Calculated properties

- Hf2TiIr3Bi2Sb (I-4m2): r2SCAN E_form -0.77 eV/atom
- YScSe3 (Pnma): r2SCAN E_form -2.06 eV/atom
- La4Al3 (I4/mmm): r2SCAN E_form -0.32 eV/atom
- CoNiSi (C2/m): r2SCAN E_form -0.35 eV/atom
- SnO2 (I4/m): r2SCAN+rVV10 E_form -1.82 eV/atom; vs expt.: SnO2 (rutile, P42/mnm): formation enthalpy = -138.8 kcal/mol
- TaPt2 (Immm): r2SCAN E_form -0.80 eV/atom
- W3MoC3 (P63mc): r2SCAN E_form -0.07 eV/atom
- Ti3V2O11 (C2/c): r2SCAN+U E_form -2.82 eV/atom
- Mg2ThS4 (Imma): r2SCAN E_form -1.83 eV/atom
- Hf5Te4 (I4/m): r2SCAN E_form -0.72 eV/atom
- AcSb2 (C2/m): r2SCAN+rVV10 E_form -1.00 eV/atom
- Cs2AgTaTe4 (C2): r2SCAN+rVV10 E_form -0.79 eV/atom
- MgZn2O3 (Cmc21): HSE06+D3 E_form -1.96 eV/atom
- YCu3Te3 (R-3): r2SCAN E_form -0.61 eV/atom
- Tl2HgSiSe4 (I-42m): r2SCAN+rVV10 E_form -0.47 eV/atom
- Pd8Ge (Cmmm): r2SCAN E_form -0.18 eV/atom